compound  symmetry  case  theory  remark  result
orthorhombic ScZrIn  Cmcm, no. 63  -  r2SCAN  doubtful: a missing or small moment may come from starting with too little spin, or none  density of states within about 0.4 eV of the Fermi level 1.125 states/eV per atom
tetragonal KCuCl2  I-42d, no. 122  biaxial ε_∥ = -1.5%, (001) plane  HSE06+BSE  -  binding energy of the lowest direct exciton 0.689 eV; energy of the lowest bright exciton 2.424 eV
tetragonal KAg2PO4  I-42m, no. 121  -  r2SCAN  -  volume 14.4 Å³ per atom
trigonal In2AlP2As  P3m1, no. 156  -  PBEsol  -  transverse speed of sound in a polycrystal 2.776 km/s; elastic Debye temperature 317.2 K
trigonal ordered Ga0.625Al0.375Te0.125Se0.875  P3m1, no. 156  biaxial ε_∥ = -2.25%, (0001) plane  rVV10  -  lowest optical phonon at the zone centre (negative if imaginary) 12.16 cm⁻¹
trigonal YAgTe2  P-3m1, no. 164  -  HSE06  -  electron effective mass 0.55 electron masses
trigonal RbLi2ScAs2  P-3m1, no. 164  -  SG4  -  lowest optical phonon at the zone centre (negative if imaginary) 59.47 cm⁻¹
orthorhombic Ti2NbCoIr2Al6  Amm2, no. 38  -  SCAN  -  density of states within about 0.4 eV of the Fermi level 0.466 states/eV per atom
tetragonal V3Ta2WC6  P4mm, no. 99  -  SevenNet-0 (machine-learned potential)  -  shear modulus (Hill average) 59.66 GPa; Young's modulus (Hill average) 168.9 GPa; elastic constant C11 414.6 GPa; elastic constant C12 331.6 GPa; elastic constant C13 248.6 GPa; elastic constant C33 514.8 GPa
monoclinic ordered Hf0.5Ti0.5Se2  P2/m, no. 10  pressurized to 4 GPa  HSE06+D3(BJ)  -  calculated band gap 0.00 eV
SrCdSi  P63/mmc  -  WC  -  density of states within about 0.2 eV of the Fermi level 0.184 states/eV per atom
tetragonal ordered Cd0.25Hg0.5Zn0.25Te  P-4m2, no. 115  biaxial ε_∥ = +1%, (110) plane  Stillinger-Weber (force field)  -  energy relative to the unstrained cell 1.095 meV/atom; mean in-plane stress, positive in tension 0.541 GPa